{"compound": "W growth on W(110) by thermal ALD, half-cycle A: WCl5, half-cycle B: Si2H6", "system": "doses: 10 Pa for 2 s then 100 Pa for 10 s, with 5 s purges", "method": "a mean-field microkinetic model on RPBE//rev-vdW-DF2 (worse than guessing on published processes)", "remark": "this model missed its lab check; some by-products' volatility is assumed", "lowest temperature of the ALD window (scanned from 50 to 400 °C) [°C]": 350}
{"compound": "a single Hf adatom at a close-packed step of Nb(110)", "method": "r²SCAN+rVV10", "remark": "this method missed its lab check on barriers; the program warned about an electronic state; the slab's magnetism may be an artefact", "hopping barrier on the upper terrace [eV]": 0.219, "barrier for descending the step by a hop, from its upper edge [eV]": 1.461, "Ehrlich-Schwoebel barrier by a hop (descent saddle less terrace saddle) [eV]": 1.218, "Ehrlich-Schwoebel barrier by exchange (descent saddle less terrace saddle) [eV]": 0.232}
{"compound": "amorphous LaAlO3", "system": "reaction Al-O + CH3OH → Al-OCH3 + H-O of one molecule with one Al-O bond, at one 1.72 Å bond picked as typical, with the attacked Al bonded to 4 O, and the leaving O to 1 Al and 2 La at angles of 127° and 127° to the bond, before the molecule comes", "method": "r²SCAN+rVV10", "remark": "a learned potential made the glass", "Bader charge of the attacked Al [e]": 2.47, "Bader charge of the leaving O [e]": -1.54}
{"compound": "tetragonal SrTiO3(001) with a SrO top layer, initially bare, after 9.9 HCl per nm² are adsorbed", "system": "1.21 nm² surface cell", "method": "RPBE//r²SCAN+rVV10", "remark": "a rebuilt layer, which a real surface needn't reach", "shift of the vacuum level from the unmodified surface (against the potential deep in the slab) [eV]": 4.30}
{"compound": "S diffusion along the coincidence interface of Cu(111) with N-terminated wurtzite AlN(000-1)", "system": "coincidence-site match of 13:9 surface cells, θ = 13.9°, AlN strain -2.2%, -2.2%", "method": "GGA-PBEsol", "remark": "the same calculation in r2SCAN missed its lab check; an idealized interface; the cell's two interfaces act on each other across the thin layer", "migration barrier of the pair of substitutional S and a vacancy on Cu sites (along [-101]) [eV]": 1.23, "migration barrier of the pair of substitutional S and a vacancy on Cu sites (along [1-21]) [eV]": 1.23, "migration barrier of the S interstitial or interstitialcy (along [-101]) [eV]": 0.54, "migration barrier of the S interstitial or interstitialcy (along [1-21]) [eV]": 0.54}
{"compound": "m-zirconium(IV) oxide", "system": "La_Zr-La_Zr pair, charge -1, spin 1/2, about C1 symmetry, nucleus: La with 7 O at 2.25 to 2.44 Å, part of the defect, 4.38 Å from the atom with the most spin", "method": "HSE", "remark": "this charge is never the stable one; the isotropic part lacks core polarization", "isotropic ¹³⁹La hyperfine coupling a [MHz]": 9.18, "axial ¹³⁹La hyperfine coupling b (A∥ = a + 2b) [MHz]": 3.07}
{"compound": "hydroxylated (0001) surface of wurtzite ZnO with 5.6 bridging OH groups per nm²", "system": "C atom (bonded to O and 2 C) of intact adsorbed acetylacetone (enol), coverage 0.92 × 10¹⁴ cm⁻²", "method": "r²SCAN ΔSCF on r²SCAN+rVV10 geometries", "remark": "not checked against measurements; the slab has an unscreened polarization field; at best metastable, as a reacted form is lower; a bond of the surface opens; less sure, as electrons probably drifted into a level that the hole pulls down", "core-level C 1s binding-energy shift (relative to C bonded to O and 2 C in gaseous Hacac, 1.25, 1.43 and 1.50 Å from its heavy neighbours) [eV]": -3.00, "final-state (screening) part of the C 1s shift (relative to C bonded to O and 2 C in gaseous Hacac, 1.25, 1.43 and 1.50 Å from its heavy neighbours) [eV]": -1.86}
{"compound": "titanium disilicide", "space_group": "Cmcm", "system": "C hopping between interstitial positions, [010] direction, where diffusivity is lowest", "method": "RPBE + harmonic transition-state theory on rescaled r²SCAN geometries and vibrations", "remark": "not checked against measurements; most of the impurity would be trapped at vacancies, so a measured diffusivity would be lower", "log10 of the diffusivity in m²/s (100 °C)": -29.5, "log10 of the diffusivity in m²/s (400 °C)": -18.8, "log10 of the diffusivity in m²/s (800 °C)": -13.9, "activation energy of diffusion (Arrhenius slope at 400 °C) [eV]": 1.77, "log10 of the diffusion prefactor D0 in m²/s (400 °C)": -5.6}
{"compound": "clean β-Ga2O3(010) slab", "system": "ordered monolayer of the thiol C4H10S (R-SH → RS* + H*, R = butyl, H* on a surface anion), surface density 2.91 molecules per nm², 2 in each cell", "method": "rev-vdW-DF2", "remark": "this kind of calculation missed its lab check", "monolayer thickness (from the uncoated surface's top atom to the molecules', not counting H) [Å]": 4.9}
{"compound": "InSb (F-43m) with Bi on 3.12% of the Sb sites (4.5×10²⁰ cm⁻³)", "system": "periodic array of neutral dopants, at the undoped r2SCAN+rVV10 lattice, no spin-orbit coupling", "method": "LAK on r²SCAN geometries", "remark": "not checked against measurements", "shift of the valence band edge on doping (aligned at the host's cores) [eV]": 0.018, "spectral weight kept by the valence band edge [%]": 100, "share of the valence band edge on Bi [%]": 2.7, "shift of the conduction band edge on doping (aligned at the host's cores) [eV]": -0.031, "spectral weight kept by the conduction band edge [%]": 99, "share of the conduction band edge on Bi [%]": 1.7}
{"compound": "the reaction Al(CH3)2Cl* + ZrBr4* → Al(CH3)2BrCl* + ZrBr3* on Al-terminated D023-ZrAl3(110)", "method": "harmonic transition-state theory on rev-vdW-DF2", "remark": "this method missed its lab check on barriers; the saddle is only one stage's, and another may be higher; a much lower path may exist; DFT didn't follow the whole path", "log10 of the forward rate constant in s⁻¹ (200 °C, per site at unit coverages)": -5.8, "log10 of the forward rate constant in s⁻¹ (300 °C, per site at unit coverages)": -2.4, "log10 of the forward rate constant in s⁻¹ (400 °C, per site at unit coverages)": 0.0, "log10 of the backward rate constant in s⁻¹ (300 °C, per site at unit coverages)": 3.5}
{"compound": "amorphous GaZnO_x (Ga/Zn = 1/5)", "system": "Zn atom (bonded to 5 O; 3.25 Å from the defect) at interstitial H (charge -1; as H on metal; nearest metals Zn at 1.7 Å, Zn at 1.8 Å, Zn at 2.9 Å, Zn at 3.0 Å and Ga at 3.1 Å)", "method": "HSE06 on r²SCAN geometries", "remark": "such values missed their lab check; a learned potential made the glass; usually not the lowest form at this charge", "quadrupole coupling C_Q of ⁶⁷Zn [MHz]": 20.8}
{"compound": "SiH3CH3* dissociation to SiH2CH3* and H* on the Co/Si-terminated CoSi(100) surface at a preadsorbed Cl coverage of 8.5 nm⁻²", "system": "surface cell area 1.17 nm²", "method": "optB88-vdW//rev-vdW-DF2", "remark": "the same calculation in rev-vdW-DF2 missed its lab check on clean surfaces' barriers; the surface itself rearranges; the layer rearranges into a higher form than its reference, and a lower one may exist", "reverse activation barrier from the separately adsorbed products [eV]": 0.52}
{"compound": "(100) surface of β-ZrF4 with one ZrF4 unit added", "system": "reaction Zr(OH)3* + F* + H2O(g) → Zr(OH)4* + HF(g) at the added Zr atom (originally bonded to 6 F), 1.54 nm² surface cell", "method": "r²SCAN+rVV10", "remark": "not checked against measurements", "reaction energy of the ligand's uptake [eV]": 0.30}
{"compound": "ZnTe (space group F-43m) doped with 5.6×10²⁰ cm⁻³ As occupying 3.12% of the Te sublattice", "system": "ordered doping with neutral centers, lattice parameters constrained to undoped r2SCAN+rVV10 values, excluding spin-orbit coupling", "method": "TASK on r²SCAN geometries", "remark": "the same calculation in HSE06 missed its lab check", "theoretical change in the band gap (undoped host with as many holes in jellium) [eV]": 0.012, "rise of the absorption edge (undoped host with as many holes in jellium) [eV]": 0.293, "optical effective mass (undoped host with as many holes in jellium) [m_e]": 0.520, "unscreened plasma energy (undoped host with as many holes in jellium) [eV]": 1.21}
{"compound": "Ag", "space_group": "Fm-3m", "system": "N trapped at a vacancy, vacancies in equilibrium, under 1 bar each of NH3 and H2, if no compound forms", "method": "r²SCAN", "remark": "not checked against measurements; a site further from the vacancy may bind it more", "log10 of the solubility in N atoms per host atom (100 °C)": -58.8, "log10 of the solubility in N atoms per host atom (400 °C)": -31.4, "log10 of the solubility in N atoms per host atom (800 °C)": -18.5}
{"compound": "a-In–Ga–Zn–O with cation ratio In:Ga:Zn = 2:1:1", "system": "O atom (neighbours In at 2.08 Å (which has 4 O), In at 2.20 Å (5 O), In at 2.22 Å (5 O), In at 2.23 Å (5 O); 2.3 Å from the defect) at an O vacancy (charge 0; the missing O was bonded to 3 In; nearest metals In at 1.7 Å, In at 1.9 Å, In at 2.3 Å, In at 3.1 Å and Ga at 3.3 Å)", "method": "LAK with a full core hole on r²SCAN geometries", "remark": "such values missed their lab check; a learned potential made the glass", "shift of the onset of the O K-edge absorption (relative to the same atom without the defect) [eV]": -0.31, "shift of the centroid of the O K-edge absorption (relative to the same atom without the defect) [eV]": -0.08}
{"compound": "HCOOH* → HCO* + OH* on CH2CHCH2/Rh(211) (CH2CHCH2 precoverage = 2.8 nm⁻²)", "system": "surface cell area 1.07 nm²", "method": "harmonic transition-state theory on rev-vdW-DF2", "remark": "this method missed its lab check on clean surfaces' barriers; an adsorbed state may be short-lived; the layer rearranges into a higher form than its reference, and a lower one may exist", "log10 of the backward rate constant in s⁻¹ (300 °C, per site at unit coverages)": 4.5}
{"compound": "3C-SiC", "space_group": "F-43m", "system": "Mo on Si's site, net spin 0 μB at charge +2 and 1 μB at charge +1", "method": "HISS + one-dimensional multiphonon theory with HSE06 coupling", "remark": "other routes probably dominate; such values missed their lab check badly, and real capture can be far faster", "direct multiphonon capture cross-section at 300 K (hole capture at charge +1) [cm²]": 3.8e-24}
{"compound": "gaseous MnEt(CO)4⁻", "system": "doublet, rearranged, anion of: tetracarbonyl(ethyl)manganese", "method": "ωB97X-D3(BJ)", "shortest Mn-C distance [Å]": 1.787}
{"compound": "reaction Ru(dmpd)2* + O* → Ru(dmpd)* + CH3C(CH2)CHC(CH3)CH2O* on Ru(0001)", "system": "dmpd: 2,4-dimethylpentadienyl", "method": "optB88-vdW//rev-vdW-DF2", "remark": "this method puts whole depositions too far uphill", "reaction energy (each species adsorbed separately) [eV]": -1.67}
{"compound": "CH3CH(CH3)NCCH2* on NiSi(010) (Ni/Si termination, cell with b < a < c)", "method": "detailed balance with unit sticking on optB88-vdW//rev-vdW-DF2", "remark": "the same calculation in rev-vdW-DF2 missed its lab check on binding energies", "log10 of the desorption rate constant in s⁻¹ (200 °C)": -10.8, "log10 of the desorption rate constant in s⁻¹ (300 °C)": -5.6, "log10 of the desorption rate constant in s⁻¹ (400 °C)": -1.9}
{"compound": "B3 aluminium antimonide", "system": "Bi_Sb", "method": "r²SCAN+rVV10 with HSE06 band edges", "only stable charge [e]": 0.00}
{"compound": "Pmc21 MgZnO2 doped with 2.6×10^21 cm^-3 Mo on Mg sites (12.5% substitution)", "system": "ordered alloy, periodic array of neutral dopants, at the undoped r2SCAN lattice, site symmetry 1, no spin-orbit coupling", "method": "LAK on r²SCAN geometries", "remark": "not checked against measurements; the host is distorted throughout the cell; another form is close in energy, and other methods may prefer it", "shift on doping of the lowest level into which the valence band edge splits (minority spin) [eV]": -0.438, "spectral weight of the lowest level into which the valence band edge splits (minority spin) [%]": 18, "shift on doping of the second-lowest level into which the valence band edge splits (minority spin) [eV]": 0.053, "spectral weight of the second-lowest level into which the valence band edge splits (minority spin) [%]": 53}